Computed values

We ran PET-OMat-S (machine-learned potential) on C3 Si8 Sn1 (C222) and found that its isotropic shear modulus μ (Hill approximation) is 68.53 GPa, its VRH Young's modulus is 171.9 GPa, its highest Γ-point phonon frequency of the simulation cell is 691.5 1/cm and its alloy formation enthalpy from the I41/amd parent compounds SnSi2 and CSi2 is 145.5 meV/atom.
When Ge1 O12 Si2 Sn3 (P2) is calculated with MACE-MPA-0 (machine-learned potential), the isotropic shear modulus μ (Hill approximation) is 19.49 GPa, the VRH Young's modulus is 48.58 GPa, the highest Γ-point phonon frequency of the simulation cell is 940.4 1/cm, the Poisson's ratio from the Hill-averaged bulk and shear moduli is 0.246, the polycrystalline longitudinal sound velocity is 3.725 km s⁻¹ and the speed of sound (shear waves, polycrystal) is 2.162 km s⁻¹.
We ran PET-OMAD-S (machine-learned potential) on Mg2 S1 Te3 Zn2 (Cm) and found that its isotropic shear modulus μ (Hill approximation) is 17.68 GPa and its VRH Young's modulus is 46.91 GPa.
When La2AlGaO6 (R-3) is calculated with MACE-MPA-0 (machine-learned potential), the isotropic shear modulus μ (Hill approximation) is 91.67 GPa, the VRH Young's modulus is 235.1 GPa, the highest Γ-point phonon frequency of the simulation cell is 687.6 1/cm and the alloy formation enthalpy from the R-3c parent compounds LaGaO3 and LaAlO3 is 3.048 meV/atom.
We ran PET-MAD-S 1.6 (machine-learned potential) on MgCdZn2S4 (P3m1) and found that its isotropic shear modulus μ (Hill approximation) is 23.10 GPa, its VRH Young's modulus is 61.98 GPa, its elastic stiffness coefficient c11 is 95.76 GPa, its elastic stiffness coefficient c12 is 50.34 GPa, its elastic stiffness coefficient c13 is 43.98 GPa and its elastic stiffness coefficient c33 is 118.9 GPa.
When Mg3CdSSeTe2 (Pmm2) is calculated with PBEsol, the isotropic shear modulus μ (Hill approximation) is 13.75 GPa, the VRH Young's modulus is 37.39 GPa, the highest Γ-point phonon frequency of the simulation cell is 325.6 1/cm and the alloy formation enthalpy from the Pmm2 parent compounds Cd4SSeTe2 and Mg4SSeTe2 is 6.114 meV/atom.
We ran LDA on In4SbAs2P (P-42m) (remark: doubtful) and found that its isotropic shear modulus μ (Hill approximation) is 23.65 GPa, its VRH Young's modulus is 62.43 GPa, its Poisson's ratio from the Hill-averaged bulk and shear moduli is 0.320, its Vickers hardness (empirical model) is 3.571 GPa, its polycrystalline longitudinal sound velocity is 4.005 km s⁻¹ and its speed of sound (shear waves, polycrystal) is 2.061 km s⁻¹.
We ran PET-MAD-S 1.6 (machine-learned potential) on CuAl5 (Cmmm) and found that its isotropic shear modulus μ (Hill approximation) is 47.55 GPa and its VRH Young's modulus is 122.8 GPa.